DFT results

Task: estimate the SOGGA result for zincblende SnGe.
Answer: mean atomic volume 28.2 Å^3/atom

Q: What does MS0 give for Mg2Zn2SnPbO8 (space group C2/m) (remark: doubtful)?
A: The harmonic mean of the directional hole effective masses is 2.116 m_e.